DFT results

compound & space group & case & method & remark & result \\
\hline
Zn$_2$PbCs$_2$S$_4$ & C2/m & +1.6% biaxial strain in the (001) plane, other dimensions held & DFT (LDA) & - & hole effective mass (harmonic mean over directions) 1.213 m_e \\
kaliochalcite (KH$_3$Cu$_2$S$_2$O$_{10}$) & - & - & revTPSS & doubtful: it includes the strain energy of another functional's geometry & formation energy per atom -1.12 eV atom⁻¹ \\
BaSbTe$_2$F & P2$_1$/c & - & SevenNet-l3i5+D3(BJ) (machine-learned potential) & - & lowest Γ-point phonon frequency excluding acoustic modes (imaginary reported as negative) 17.35 1/cm \\
Cu$_5$PtCo & R3m & - & DFT-r2SCAN & - & density of states within about 0.2 eV of the Fermi energy 0.408 states/eV per atom; degree of spin polarisation around E$_F$ -24.70 %; largest atomic spin magnetic moment 1.976 μ_B \\